| compound | symmetry | case | method | remark | result |
|---|---|---|---|---|---|
| niobium | Im-3m, No. 229 | interstitial H paired with interstitial N, 108-site supercell, pair separation 3.31 Å, 1 common host neighbor, H coordinated by 4 Nb and N by 6 Nb | PBEsol on rescaled r2SCAN geometries | not checked against measurements; the interaction reaches far, so further shells and periodic images may matter | binding energy (positive if they attract) -0.123 eV |
| copper dialuminide | I4/mcm, No. 140 | osmium dopant on a copper site (OsCu) | PBEsol on r2SCAN geometries | not checked against measurements | solution energy (against bulk Os and bulk Cu) -0.29 eV |
| hydroxylated m-HfO2(001) (7.6 μ-OH per nm²) | - | band of the bend of OH bonded to two Hf (the 2nd highest in wavenumber of 3 such; 4 modes per cell), lateral cell size 1.1 nm² | r2SCAN+rVV10 | such values missed their lab check in r2SCAN+rVV10 | harmonic wavenumber (intensity-weighted mean) 715 cm-1; harmonic wavenumber with D in place of H 539 cm-1 |
| pre-reactive complex for gas-phase ligand exchange between WH2Br3 and SiH4 to form WH3Br2 and SiH3Br | - | total electron spin 1/2 | PBE0-D3(BJ)//ωB97X-D3(BJ) | not checked against measurements; strong spin-orbit coupling is left out | enthalpy at 298 K relative to the separated reactants -21.3 kJ/mol |
| heavily Ge-doped ZnO (P6₃mc) at a doping level of 8.8×10²⁰ cm⁻³ (2.08% of Zn replaced) | - | regular array of uncharged dopant atoms, r2SCAN-optimized cell of the undoped host, site point group 3m, spin-orbit effects omitted | TASK on r2SCAN geometries | the same calculation in HSE06 missed its lab check | calculated change in the band gap on doping (between the host-like band edges) -0.190 eV |
| CH3OH(ads) → CH3O(ads) + H(ads) on Mo(321) at a Br precoverage of 6.3 nm⁻² | - | simulation cell of 1.11 nm² in the surface plane | r2SCAN+rVV10//rev-vdW-DF2 | not checked against measurements | reaction energy (each species adsorbed separately) -1.47 eV |
| gas-phase dissociation ScCp2H⁺ (rearranged) → ScCp2⁺ + H | - | - | ωB97M-V//ωB97X-D3(BJ) | not checked against measurements | dissociation energy at 0 K 1.04 eV |
| aluminum nitride | - | germanium dopant on an aluminum site next to a native nitrogen interstitial (Ge_Al–N_i), charge -1, spin 1/2, about Cs symmetry, nucleus: Al with 4 N at 1.89 to 1.91 Å, 2.72 Å from the atom with the most spin, mean of 2 alike | HSE06 | this charge is never the stable one; the isotropic part lacks core polarization | principal ²⁷Al hyperfine value (smallest in size) -5.98 MHz; principal ²⁷Al hyperfine value (middle in size) -14.0 MHz; principal ²⁷Al hyperfine value (largest in size) -14.1 MHz |
| non-crystalline Al2O3 confined between the (001) faces of two TaN electrodes | - | mean line of the regular O atoms 3 to 5.5 Å from the metal in the amorphous Al2O3 in a stack | PBEsol on r2SCAN geometries | one small model of the interface; the stack has a lower, rebuilt form | standard deviation over atoms of the initial-state O 1s shift 0.40 eV |
| 3C-silicon carbide | - | iron dopant on a silicon site (FeSi), 3C polytype, charge +1, spin 1/2, about D2d symmetry, nucleus: Si with 4 C at 1.88 to 1.89 Å, 5.34 Å from the atom with the most spin, mean of 4 alike | HSE06 | the ground state is unsure; may be spin-contaminated; the isotropic part lacks core polarization | isotropic ²⁹Si hyperfine coupling a -1.60 MHz; axial ²⁹Si hyperfine coupling b (A∥ = a + 2b) -0.10 MHz |
| alpha-quartz SiO2 | P3221 | Al on Si's site next to Zr on Si's site, net spin 1 μB at charge 0 and 0 μB at charge -1 | HSE06 | the pair isn't bound at some charges; such values missed their lab check | emission width at 0 K (electron capture at charge 0) 0.69 eV |
| amorphous InGaZn4O7 with an amorphous Al2O3 overlayer | - | O vacancy with added H (charge +3; 3.7 Å into the amorphous Al2O3 from the interface; nearest its centre are H at 0.0 Å, O at 1.0 Å and O at 1.7 Å) in a stack | PBEsol on HSE06 geometries | atoms' shifts narrowly missed their lab check; one small model of the interface; includes a wider rearrangement of the stack; atoms move off their sites; the passivant doesn't stay bonded at the defect; a lower structure may be missing | initial-state O 1s binding-energy shift caused by the defect (one atom 1.0 Å from the defect's centre) 2.07 eV; initial-state O 1s binding-energy shift caused by the defect (one atom 1.7 Å from the defect's centre) 1.34 eV; initial-state Al 2p binding-energy shift caused by the defect (one atom 2.3 Å from the defect's centre, the lower in value of 2 sorts there) 0.64 eV; initial-state Al 2p binding-energy shift caused by the defect (one atom 2.3 Å from the defect's centre, the higher in value of 2 sorts there) 0.79 eV; initial-state Al 2p binding-energy shift caused by the defect (one atom 2.4 Å from the defect's centre) 0.78 eV; initial-state O 1s binding-energy shift caused by the defect (one atom 2.4 Å from the defect's centre) 0.72 eV |
| the aqueous equilibrium [Cd(C2HO4)(H2O)5]⁺ ⇌ [Cd(C2O4)(H2O)4] + H2O + H⁺ | - | ligand, in any protonation state: oxalate | r2SCAN-D4/SMD//B3LYP-D4 with 12 explicit outer waters | the same calculation in ωB97M-V/SMD missed its lab check; the method's mean absolute error on like measurements is 2.6 log units | pKa at 25 °C -1.0 |
| added boron atom in amorphous TiN | - | one model cell, saddle point controlling the easiest unbounded migration path, neighbouring N (1.37 Å) and Ti (2.05, 2.07, 2.14 Å), no ZPE | PBEsol on rescaled r2SCAN geometries | not checked against measurements; for H in metallic glasses such barriers are mostly above the measured ones; a learned potential made the glass | activation energy of permeation (per atom, from α-rhombohedral B) 2.46 eV; activation energy of diffusion 3.00 eV |
| N-terminated (10-11) surface of epsilon-phase TaN containing one Ge-on-Ta point defect at a depth of 3.3 Å | - | - | rev-vdW-DF2 | - | distance from Ge to the nearest Ta 2.81 Å |
| iridium(111) carrying a quarter monolayer of oxygen in fcc hollows, (2×2) | - | band of the C-H stretch of CH bonded to two C and Pt (3 modes per cell) at the reacting site after the step Pt(MeCp)Me3 → C9H15Pt* + H* (Pt(MeCp)Me3 dissociates at a C-H bond of the ring's methyl), lateral cell size 1.0 nm² | r2SCAN+rVV10 | not checked against measurements; the product may have lower forms | infrared intensity (per cell, field normal to the surface) 0.3 km/mol |
| (100) surface of Si0.5Ge0.5 in the 2×1 reconstruction with one Cl at each end of every dimer | - | etch step (*Si)SiCl3 + *Ge-Cl → *Si-*Ge + SiCl4(g), where the two that stay were already bonded before the step (SiCl4 leaving, with a neighbour's Cl; once the site has reacted with 2 Cl2), before its 2.46 Å bond breaks, the reacting Si has bonded neighbors Cl at 2.05, 2.05, 2.06 Å and Si at 2.46 Å, simulation cell area 1.22 nm² | RPBE//r2SCAN+rVV10 | r2SCAN+rVV10 missed its lab check on barriers; includes the strain of a crowded layer; one random arrangement of the alloy | activation barrier 0.07 eV |
| gas-phase reaction HfCpCl3 → HfCpCl2 + Cl | - | - | a collision-limit estimate on CCSD(T)//PBE0-D3(BJ) | not checked against measurements | log10 of an upper bound on the high-pressure rate constant in s⁻¹ (200 °C) -36.8; log10 of an upper bound on the high-pressure rate constant in s⁻¹ (300 °C) -27.5; log10 of an upper bound on the high-pressure rate constant in s⁻¹ (400 °C) -20.9 |
| gaseous WOBr2 | - | name: dibromooxotungsten | G0W0@ωB97X-D3(BJ)//ωB97X-D3(BJ) | not checked against measurements; a ground state's spin is unsure | binding energy of occupied level 7 (counted from the highest, with levels of like energy grouped) 12.1 eV; binding energy of occupied level 8 (counted from the highest, with levels of like energy grouped) 12.3 eV; binding energy of occupied level 9 (counted from the highest, with levels of like energy grouped) 13.4 eV; binding energy of occupied level 10 (counted from the highest, with levels of like energy grouped) 13.9 eV; binding energy of occupied level 11 (counted from the highest, with levels of like energy grouped) 14.3 eV; binding energy of occupied level 12 (counted from the highest, with levels of like energy grouped) 14.3 eV |
| titanium trialuminide | I4/mmm, No. 139 | beryllium dopant on an aluminum site (BeAl), most favorable crystallographically distinct site, rich conditions limited only by the pure elements or spontaneous vacancies, no other intermetallics or compounds included | optB86b-vdW on r2SCAN geometries | not checked against measurements | solution energy (Ti-rich, Be from bulk Be) 0.41 eV; solution energy (Al-rich, Be from bulk Be) 0.95 eV |
| monoclinic zirconia | - | lanthanum dopant on a zirconium site next to a niobium dopant on a zirconium site (LaZr–NbZr), global-minimum configuration found for each charge state | DD-r2SCAN | the pair may not be bound; the supercell may bias an open shell's anisotropy; not checked against measurements | slope of the formation energy with tensile biaxial strain in the (001) plane (charge -2, Fermi level at the valence band top) -333 meV/%; slope of the formation energy with tensile strain under uniaxial stress along [100] (charge -2, Fermi level at the valence band top) -166 meV/% |
| clean Ru(0001) + 4.0 F/nm² | - | recoil ejection of F from the surface, F atom 0.01 Å below the topmost atom, with 3 F-Ru bonds to the surface, 4.32 eV recoil along the outward surface normal, 0.76 nm² cell, 0 K, single trajectory | r2SCAN molecular dynamics | the fragment may still share charge with the slab where its flight was stopped | force pulling the F back (at 8.33 fs) 2.30 eV/Å; force pulling the F back (at 18.15 fs) 2.11 eV/Å; force pulling the F back (at 28.22 fs) 1.51 eV/Å; force pulling the F back (at 43.21 fs) 0.59 eV/Å; force pulling the F back (at 60.78 fs) 0.38 eV/Å |
| InAlP2 | P-4m2, No. 115 | magnesium dopant on an indium site (MgIn) | r²SCAN | - | unpaired electrons (charge 0) 1; unpaired electrons (charge -1) 0.0; local moment on the Mg atom (charge 0, in its PAW sphere) 0.01 μB |
| SiO2-covered GaN(1-100) | - | O vacancy (charge 0; 4.3 Å into the amorphous SiO2 from the interface; nearest its centre are Si at 1.2 Å, Si at 1.3 Å and O at 2.2 Å) in a stack | PBEsol on HSE06 geometries | atoms' shifts narrowly missed their lab check; one small model of the interface | initial-state Si 2p binding-energy shift caused by the defect (one atom 1.2 Å from the defect's centre) -0.22 eV; initial-state Si 2p binding-energy shift caused by the defect (one atom 1.3 Å from the defect's centre) -0.26 eV; initial-state O 1s binding-energy shift caused by the defect (mean over 2 atoms 2.2 Å from the defect's centre) -0.01 eV; initial-state O 1s binding-energy shift caused by the defect (mean over 2 atoms 2.4 Å from the defect's centre, the lower in value of 2 sorts there) -0.04 eV; initial-state O 1s binding-energy shift caused by the defect (one atom 2.4 Å from the defect's centre, the higher in value of 2 sorts there) 0.04 eV; initial-state O 1s binding-energy shift caused by the defect (one atom 2.6 Å from the defect's centre) -0.11 eV |